## MgPbSSe (P-6m2, hexagonal)
rVV10 results
minimum optical phonon frequency ω_min at the Γ point (imaginary modes negative): 34.81 cm^-1

## Cu2Ag (Fd-3m, cubic), keeping the Cu2In lattice
r²SCAN results
resistivity ρ at 300 K: 6.6 micro-ohm cm

## InTe (R-3m, rhombohedral), under biaxial strain of -2.4% in the (0001) plane
r2SCAN+D3(BJ) results
a-axis lattice constant: 4.221 Å
unit-cell parameter c: 27.16 Å
ρ_calc: 5.763 g/cm³
⟨dNN⟩: 2.799 Å
min. Te–1NN distance: 2.826 Å
longest Te bond length in the first coordination shell: 2.826 Å
observed: unstrained InTe (I4/mcm): density 6.29 g/cm³ (298 K)

## MoPt2 (Immm, orthorhombic), -1% [100] uniaxial strain
r²SCAN results
remark: without LO-TO splitting
highest-frequency Γ mode without LO–TO splitting: 180 cm^-1

## V6IrNi (Pm-3, cubic)
MACE-MPA-0 (machine-learned potential) results
V/N: 13.1 Å^3/atom

## PbGe (Imm2, orthorhombic), keeping the SnGe lattice
HSE06 results
computed electronic band gap: 0.00 eV

## CdB2O4 (Cccm, orthorhombic), +0.8% [100] uniaxial strain
r²SCAN results
longest B bond length in the first coordination shell: 1.504 Å
mean ε_trans: -0.133 %

## WSiO4 (I41md), on the lattice of RuWO4
SOGGA results
near-Fermi-level density of states (DOS, window half-width ≈ 0.4 eV): 0.583 states/eV per atom

## Cs3Au2I (Immm, orthorhombic)
PET-OMat-S (machine-learned potential) results
isotropic shear modulus μ (Hill approximation): 4.07 GPa
Young's modulus E in the Hill approximation: 10.24 GPa
Poisson's ratio (Hill): 0.258
polycrystalline longitudinal sound velocity: 1.641 km/s
polycrystalline transverse sound velocity: 0.937 km/s
Debye characteristic temperature from elastic data: 81.58 K

## PdCuIn4 (P4/mmm, tetragonal)
PBEsol results
computed electronic band gap: 0.00 eV

## ordered Ta2.5Nb0.5N5 (Amm2, orthorhombic)
HSE06 results
highest Gamma-point phonon wavenumber of the calculated cell: 903.0 cm^-1
enthalpy of mixing ΔH_mix from the Cmcm end members Ta3N5 and Nb3N5: 2.431 meV atom⁻¹

## MgCdSTe (R3m)
r²SCAN results
a-axis lattice constant: 4.315 Å
unit-cell parameter c: 21.42 Å
ρ_calc: 4.276 g/cm³
⟨dNN⟩: 2.607 Å
min. S–1NN distance: 2.552 Å
longest S bond length in the first coordination shell: 2.559 Å

## Au2SnSb (R-3m, rhombohedral)
HSE12s results
minimum optical phonon frequency ω_min at the Γ point (imaginary modes negative): 79.10 cm^-1

## Zr2RuGe (P2_1/m, monoclinic), keeping the Zr2CoGe lattice
r²SCAN results
⟨dNN⟩: 2.600 Å
average distance from the Ru site to its 9 nearest neighbors: 2.720 Å

## CdPt5P (P4/mmm)
r2SCAN+D3(BJ)-ATM results
formation enthalpy: -0.42 eV atom⁻¹

## KIO3 (Pmn2_1, orthorhombic)
PBEsol results
remark: without LO-TO splitting
highest-frequency Γ mode without LO–TO splitting: 763 cm^-1